Task: estimate the r2SCAN result for orthorhombic Ni₂Si(0 1 2) (ISPIN = 1).
Answer: specific surface energy 2.13 J m-2

Q: What does r2SCAN give for Hf1 Po1 Se1(0 0 1) (Pnma)?
A: The specific surface energy is 0.04 J m-2.

Task: estimate the r2SCAN result for Ni11 Zr9(1 1 0) (I4/m) (ISPIN = 1) (remark: perhaps lowered by a distortion).
Answer: specific surface energy 1.98 J m-2

Task: estimate the r2SCAN+rVV10 result for Bi1 Cl1 S1(1 0 1) (Pnma).
Answer: specific surface energy 0.25 J m-2

Q: What does r2SCAN give for CsCl-type RuSi(1 0 0) (Pm3̄m)?
A: The specific surface energy is 1.89 J m-2.

Q: What does r2SCAN give for B20 OsSi(1 1 1) (remark: may be polar)?
A: The specific surface energy is 2.54 J m-2.

Q: What does r2SCAN give for Ac1 Ca1 Ni4(0001) (P6/mmm)?
A: The specific surface energy is 1.25 J m-2.

Task: estimate the r2SCAN result for P2 Pt3(0 1 1) (Pccn).
Answer: specific surface energy 1.30 J m-2